First-principles data

Calculations on BiMg4Sb3Sr2 in Amm2 with PBEsol yield an atomic volume of 29.0 A^3/atom. With r2SCAN, we obtain for Li7O6Ta in R3 (-1.2% axial strain in the [0001] direction) an atomic volume of 9.1 A^3/atom. Calculations on CN4Ti2 in P-3m1 with BEEF-vdW yield an atomic volume of 10.8 A^3/atom. Calculations on ScZrSnC in P-3m1 with PBEsol yield an atomic volume of 17.7 A^3/atom. With r2SCAN+rVV10, we obtain for CrO2Sn in P63/mmc (+1.5% biaxial strain parallel to (11-20)) an atomic volume of 13.4 A^3/atom. With r2SCAN+rVV10, we obtain for MoSe6SnZr in R3 an atomic volume of 24.7 A^3/atom. Calculations on Zn5STe4 in R3m with Stillinger-Weber (force field) yield an atomic volume of 26.5 A^3/atom. With PBEsol, we obtain for AlScZr2 in Pmm2 an atomic volume of 20.6 A^3/atom. Calculations on Mg3Mn3Se4Te2 in P3m1 (+1% biaxial strain in the (0001) plane) with PBEsol (remark: not the ground state) yield an atomic volume of 27.6 A^3/atom. With mBEEF, we obtain for AlRu4Ta in F-43m an atomic volume of 14.8 A^3/atom. With PBEsol, we obtain for Al2Co2Si in C2/m an atomic volume of 12.6 A^3/atom. With PBEsol, we obtain for Ca3AlN3 in P4/mmm an atomic volume of 15.8 A^3/atom. Calculations on AlGa2NSb2 in I-4m2 with HSE06 yield an atomic volume of 20.6 A^3/atom. Calculations on Ag2SnY2 in P2/m with PBEsol yield an atomic volume of 22.8 A^3/atom. With r2SCAN+SOC, we obtain for NbPt in Amm2 (+0.5% axial strain in the [001] direction) an atomic volume of 16.6 A^3/atom. With HSE06, we obtain for Ge4Pt3Si in R3m an atomic volume of 19.4 A^3/atom.